monoclinic (P21/c) HfO$_{2}$ with Gd on 6.25% of cation sites and F on 3.12% of anion sites, σ = 0, single SQS configuration, Hf$_{30}$Gd$_{2}$O$_{62}$F$_{2}$
functional: r2SCAN+rVV10
mean Bader charge of Gd: 2.21 e
mean Bader charge of Hf: 2.72 e
mean Bader charge of O: -1.36 e
mean Bader charge of F: -0.81 e

Gd-doped zinc-blende AlN (16.7% of cations replaced), σ = 0, single SQS configuration, Al$_{40}$Gd$_{8}$N$_{48}$
functional: r²SCAN
remark: not checked against measurements
lattice constant a: 4.526 Å

wet-etch step in which aqueous HF cleaves the Ge-H bond of SiGe (modeled as the cluster GeH(SiH$_{3}$)F-H), with 3 extra explicit water molecules and 1 M etchant, via an associative route
functional: PBE0-D3(BJ)/SMD//B3LYP-D4
remark: this method missed its lab check; ωB97M-V's barriers for Ge and SiGe are far above those from measured etch rates
Gibbs energy barrier at 25 °C (largest rise from the reactants or any minimum reached first): 117.1 kJ/mol
log10 of the Eyring rate per bond in s⁻¹ (25 °C, 1 mol/L of etchant): -7.7

magnesium and zirconium co-doped zinc blende AlN, 12.5 at.% Mg and 12.5 at.% Zr on the cation sublattice, σ = 0, single SQS configuration, Al$_{36}$Mg$_{6}$Zr$_{6}$N$_{48}$
functional: r²SCAN
remark: not checked against measurements
lattice constant a: 4.489 Å